Simulation summary

NOClF4 in I4cm, no. 108
functional: hybrid DFT (HSE06)
calculated band gap: 3.94 eV

V2W3 in P-1, no. 2
functional: DFT (r2SCAN)
interband ε2 (3 eV): 20
interband ε2 (5 eV): 22

TaS2Br in Cmcm, no. 63
functional: r2SCAN+rVV10
mean electron mass: 0.74 electron masses

Bi4Mn3ScO12 in C2, no. 5
functional: r2SCAN+U
elastic constant (C44): 44.3 GPa
elastic constant (C55): 68.7 GPa
elastic constant (C66): 64.9 GPa
elastic constant (C15): 14.5 GPa
elastic constant (C25): 5.7 GPa
elastic constant (C35): -15.1 GPa

Fr5TlCl6 in C2/m, no. 12
functional: r2SCAN+rVV10
volume: 41.8 Å³ per atom

C16H12O4Sn in P-421c, no. 114
functional: r2SCAN+rVV10
electrons per atom (filled shells, C 2p): 2.8
band centre from the valence band top (filled shells, C 2p): -4.20 eV
electrons per atom (filled shells, O 2p): 4.1
band centre from the valence band top (filled shells, O 2p): -5.13 eV

K2Mg(NH2)4 in P21/c, no. 14
functional: DFT (r2SCAN)
distance to the next valence band: 0.00 eV

V2Fe3Ni4 in C2/m, no. 12
functional: DFT (r2SCAN)
magnetisation: 0.75 T
spin polarisation at Fermi level: -36 %

YBi(BO3)2 in R-3, no. 148
functional: r2SCAN shifted to the HSE06 gap
onset of direct absorption at 1 per μm: 5.27 eV
calculated onset above band gap: 0.11 eV
onset of direct absorption at 10 per μm: 5.42 eV
direct absorption at 589 nm: 0.00 per μm
efficiency of an ideal solar cell 0.5 μm thick by direct absorption: 0.0 %

Cs2Ag2CaBr6 in C2/m, no. 12
functional: r2SCAN+rVV10
energy of formation: -1.50 eV per atom

BaFeRuAs2 in I-4m2, no. 119
functional: DFT (r2SCAN)
electrons per atom (filled shells, Ba 5p): 6.0
band centre from the Fermi level (filled shells, Ba 5p): -14.13 eV
electrons per atom (filled shells, Fe 3d): 6.7
band centre from the Fermi level (filled shells, Fe 3d): -2.85 eV
electrons per atom (filled shells, Ru 4d): 7.5
band centre from the Fermi level (filled shells, Ru 4d): -2.61 eV

MoMnRuAl in F-43m, no. 216
functional: r2SCAN with spin–orbit coupling
magnetic anisotropy constant: -0.81 MJ/m³
magnetic anisotropy energy: -0.29 meV per magnetic atom

Ba8Ca in I4/mmm, no. 139
functional: DFT (r2SCAN)
energy of formation: 0.01 eV per atom

NbV4Ru5 in P4/mmm, no. 123
functional: DFT (r2SCAN)
bulk modulus: 252 GPa

iron platinum in I41/amd, no. 141
functional: DFT (r2SCAN)
plasma frequency: 5.79 eV
rms Fermi velocity: 4.85 ×10⁵ m/s
resistivity times mean free path: 10.0 ×10⁻¹⁶ Ω m²
lowest plasma frequency: 5.68 eV
highest plasma frequency: 5.99 eV
resistivity times mean free path along best axis: 8.86 ×10⁻¹⁶ Ω m²

Li3LaBi2S6 in C2/m, no. 12
functional: hybrid DFT (HSE06)
calculated least direct gap: 2.84 eV
calculated band gap with spin-orbit coupling: 2.06 eV
calculated least direct gap with spin-orbit coupling: 2.32 eV

SrZn(SeO4)2 in R-3
functional: DFT (r2SCAN)
electrons per atom (filled shells, Zn 3d): 9.9
band centre from the valence band top (filled shells, Zn 3d): -3.48 eV
electrons per atom (filled shells, Se 4p): 1.4
band centre from the valence band top (filled shells, Se 4p): -5.27 eV
electrons per atom (filled shells, O 2p): 4.9
band centre from the valence band top (filled shells, O 2p): -2.20 eV

Pt4CuGa in C2/m, no. 12
functional: DFT (r2SCAN)
energy of formation: -0.35 eV per atom

SrMgAu2 in R-3m, no. 166
functional: DFT (r2SCAN)
reflectance (450 nm): 58 %
reflectance (550 nm): 57 %
reflectance (633 nm): 67 %
reflectance (650 nm): 68 %

BaCoP in P4/nmm, no. 129
functional: r2SCAN+rVV10
bulk modulus: 34 GPa

K2MgCoF6 in P4/mmm, no. 123
functional: r2SCAN+U
net moment: 0.00 μB per atom

Sr2CaAl2Sb4 in C2/m
functional: r2SCAN+rVV10
states at the Fermi level per eV per atom of its element (Sr 4d): 0.014
states at the Fermi level per eV per atom of its element (Ca 3d): 0.005
states at the Fermi level per eV per atom of its element (Al 3p): 0.013
states at the Fermi level per eV per atom of its element (Sb 5s): 0.002
states at the Fermi level per eV per atom of its element (Sb 5p): 0.029

Rh3Pt4Zn2 in C2/m, no. 12
functional: DFT (r2SCAN)
resistivity times mean free path along worst axis: 20.6 ×10⁻¹⁶ Ω m²
spin polarisation of current: 3 %

CaSnSe2 in P4/nmm
functional: r2SCAN+rVV10
volume: 26.5 Å³ per atom